{"formula": "In₂Sr", "sg": "Imma", "xc": "DFT-r2SCAN", "electron-phonon mass enhancement parameter λ": 0.328, "electronic mean free path at T = 300 K [nm]": 9.417}
{"formula": "alpha-Ti", "sg": "P6₃/mmc", "case": "ε_[11̄00] = -2.4%, uniaxial", "measured": "unstrained Ti (P63/mmc): electron–phonon coupling constant = 0.38 (empirical, from tunnelling, Tc and specific heat)", "xc": "DFT-PBEsol", "electron-phonon mass enhancement parameter λ": 0.693, "electronic mean free path at T = 300 K [nm]": 2.433}
{"formula": "CsCl-type AlPd", "xc": "DFT-PBEsol", "electron-phonon mass enhancement parameter λ": 0.443, "electronic mean free path at T = 300 K [nm]": 13.82}
{"formula": "Rh₂MoW", "sg": "Cmmm", "xc": "DFT-r2SCAN", "electron-phonon mass enhancement parameter λ": 0.356, "electronic mean free path at T = 300 K [nm]": 12.66}
{"formula": "fcc Pt", "measured": "electron–phonon coupling constant = 0.6 (empirical, from tunnelling, Tc and specific heat)", "xc": "DFT-r2SCAN", "electron-phonon mass enhancement parameter λ": 0.680, "electronic mean free path at T = 300 K [nm]": 5.104}
{"formula": "Ga₂PdRu", "sg": "Fm3̄m", "xc": "DFT-r2SCAN", "electron-phonon mass enhancement parameter λ": 0.358, "electronic mean free path at T = 300 K [nm]": 10.75}
{"formula": "Mo₂SiGe", "sg": "Amm2", "xc": "DFT-r2SCAN", "electron-phonon mass enhancement parameter λ": 0.310, "electronic mean free path at T = 300 K [nm]": 6.532}
{"formula": "LiBa₂", "sg": "I4/mcm", "xc": "DFT-PBEsol", "electron-phonon mass enhancement parameter λ": 0.757, "electronic mean free path at T = 300 K [nm]": 1.976}
{"formula": "NiSi2", "sg": "Cmce", "xc": "DFT-PBEsol", "electron-phonon mass enhancement parameter λ": 0.301, "electronic mean free path at T = 300 K [nm]": 9.947}
{"formula": "Nb2PtSi2", "sg": "Immm", "xc": "DFT-r2SCAN", "electron-phonon mass enhancement parameter λ": 0.304, "electronic mean free path at T = 300 K [nm]": 7.826}
{"formula": "YZn₂Sr", "sg": "Fm3̄m", "xc": "DFT-r2SCAN", "remark": "doubtful: two programs disagree under PBEsol", "electron-phonon mass enhancement parameter λ": 0.577}
{"formula": "Ti2InC", "sg": "P63/mmc", "case": "+3.6% biaxial strain in the (10-10) plane, other dimensions held", "xc": "DFT-PBEsol", "electron-phonon mass enhancement parameter λ": 0.138, "electronic mean free path at T = 300 K [nm]": 15.86}
{"formula": "TiZr", "sg": "P21/m", "case": "on the lattice of TiTa", "xc": "DFT-PBEsol", "remark": "doubtful", "electron-phonon mass enhancement parameter λ": 1.430, "electronic mean free path at T = 300 K [nm]": 1.219}
{"formula": "InAgAuPd", "sg": "Pmmm", "xc": "DFT-r2SCAN", "electron-phonon mass enhancement parameter λ": 0.370, "electronic mean free path at T = 300 K [nm]": 11.57}
{"formula": "TaSc₂C₂", "sg": "C2/c", "xc": "DFT-r2SCAN", "electron-phonon mass enhancement parameter λ": 0.210, "electronic mean free path at T = 300 K [nm]": 9.369}
{"formula": "CaMg₃", "sg": "Fm3̄m", "xc": "DFT-PBEsol", "electron-phonon mass enhancement parameter λ": 0.303, "electronic mean free path at T = 300 K [nm]": 11.19}
{"formula": "W3TiC4", "sg": "Pmm2", "xc": "DFT-r2SCAN", "electron-phonon mass enhancement parameter λ": 1.056, "electronic mean free path at T = 300 K [nm]": 2.583}
{"formula": "Al₃Cu", "sg": "Pm3̄m", "case": "in the unit cell of TiAl₃", "xc": "DFT-PBEsol", "electron-phonon mass enhancement parameter λ": 0.562, "electronic mean free path at T = 300 K [nm]": 10.24}
{"formula": "Co2HfSi2", "sg": "I4/mmm", "case": "+3% biaxial strain in the (100) plane", "xc": "DFT-PBEsol", "electron-phonon mass enhancement parameter λ": 0.232, "electronic mean free path at T = 300 K [nm]": 9.248}
{"formula": "Cu₄IrNb", "sg": "F4̄3m", "xc": "DFT-PBEsol", "remark": "doubtful", "electron-phonon mass enhancement parameter λ": 0.107, "electronic mean free path at T = 300 K [nm]": 15.71}
{"formula": "Rh₆Sc₂B", "sg": "Fm3̄m", "case": "in the unit cell of Ti₂Rh₆B", "xc": "DFT-PBEsol", "electron-phonon mass enhancement parameter λ": 0.235, "electronic mean free path at T = 300 K [nm]": 11.08}
{"formula": "NbW₂", "sg": "Cmmm", "xc": "DFT-r2SCAN", "electron-phonon mass enhancement parameter λ": 0.202, "electronic mean free path at T = 300 K [nm]": 22.22}
{"formula": "FeB-type TiSi", "sg": "Pnma", "case": "-0.5% biaxial strain in the (001) plane", "xc": "DFT-PBEsol", "electron-phonon mass enhancement parameter λ": 0.113, "electronic mean free path at T = 300 K [nm]": 16.20}
{"formula": "CuMoNbZr", "sg": "F4̄3m", "case": "in the unit cell of ZrNbMoIr", "xc": "DFT-PBEsol", "electron-phonon mass enhancement parameter λ": 0.563, "electronic mean free path at T = 300 K [nm]": 3.562}
{"formula": "Ru3AuAl4", "sg": "Pmmm", "xc": "DFT-r2SCAN", "electron-phonon mass enhancement parameter λ": 0.105, "electronic mean free path at T = 300 K [nm]": 41.49}
{"formula": "C54-TiSi₂", "case": "(100)-plane biaxial strain: +1.6%, cell clamped out of plane", "xc": "DFT-PBEsol", "electron-phonon mass enhancement parameter λ": 0.290, "electronic mean free path at T = 300 K [nm]": 11.00}
{"formula": "TaBaO₃", "sg": "Cmmm", "case": "in the unit cell of SrTaO₃", "xc": "DFT-PBEsol", "electron-phonon mass enhancement parameter λ": 0.207, "electronic mean free path at T = 300 K [nm]": 19.46}
{"formula": "CuTa", "sg": "Cmcm", "xc": "DFT-r2SCAN", "electron-phonon mass enhancement parameter λ": 0.863, "electronic mean free path at T = 300 K [nm]": 2.808}
{"formula": "Cu₅Zr", "sg": "F4̄3m", "xc": "DFT-r2SCAN", "electron-phonon mass enhancement parameter λ": 0.481, "electronic mean free path at T = 300 K [nm]": 3.600}
{"formula": "InY₂Ge", "sg": "Amm2", "case": "in the unit cell of La₂InGe", "xc": "DFT-PBEsol", "electron-phonon mass enhancement parameter λ": 0.471, "electronic mean free path at T = 300 K [nm]": 3.957}
{"formula": "rock salt TiN", "sg": "Fm3̄m", "case": "+1.2% shear deformation between [001] and [110]", "xc": "DFT-PBEsol", "electron-phonon mass enhancement parameter λ": 0.671, "electronic mean free path at T = 300 K [nm]": 4.366}
{"formula": "ZrRuRhZn", "sg": "Pmmm", "xc": "DFT-r2SCAN", "electron-phonon mass enhancement parameter λ": 0.369, "electronic mean free path at T = 300 K [nm]": 8.648}